Computed values

tetragonal La4 O4 Pb3 Sn1 (I4mm, tetragonal) by PBEsol → ΔH_f -2.19 eV atom⁻¹
orthorhombic Nb3 Si2 Ti1 (Fmm2, orthorhombic) by LDA (remark: doubtful: it includes the strain energy of another functional's geometry) → ΔH_f -0.64 eV atom⁻¹
Sc2Se3 (Fddd) by LAK (remark: doubtful: it includes the strain energy of another functional's geometry) → ΔH_f -1.86 eV atom⁻¹
rhombohedral ordered Sn0.6Ge0.4 (R3m, rhombohedral) by PET-OMAD-S (machine-learned potential) → ΔH_f 0.04 eV atom⁻¹
tetragonal Co1 Ni2 Sb1 (P4/mmm, tetragonal) by HSE06 → ΔH_f 0.11 eV atom⁻¹
tetragonal Co1 Cr1 V4 (P4/mmm, tetragonal) by HSE06 (remark: doubtful: it includes the strain energy of another functional's geometry) → ΔH_f 0.16 eV atom⁻¹
NbAu2 (I4/mmm) by HSE06 (remark: doubtful: it includes the strain energy of another functional's geometry) → ΔH_f -0.11 eV atom⁻¹
monoclinic ordered InAs0.4Sb0.6 (Cm, monoclinic) by r2SCAN+rVV10 (remark: doubtful: it includes the strain energy of another functional's geometry) → ΔH_f -0.25 eV atom⁻¹
orthorhombic Al1 Pd2 (Pnma, orthorhombic) by HSE06 (remark: doubtful: it includes the strain energy of another functional's geometry) → ΔH_f -1.01 eV atom⁻¹
cubic As4 Ba8 S1 Se1 (F-43m, cubic) by HSE06 → ΔH_f -1.49 eV atom⁻¹
Ni2AlP (P21/c) by r2SCAN+rVV10 → ΔH_f -0.57 eV atom⁻¹
Heusler ScCu2Al by r2SCAN → ΔH_f -0.44 eV atom⁻¹